tungsten (W), (111) thin film, approx. thickness 7 Å, Au instead of the outermost W by GGA-PBE → density of states within about 0.2 eV of the Fermi energy 0.920 states/eV per atom